* RbAcSiS₄ in P2₁/m, monoclinic: r2SCAN+rVV10 volume 27.4 Å³ per atom
* CoNi₄Rh₄ in I4/mmm, tetragonal: DFT-r2SCAN volume 12.2 Å³ per atom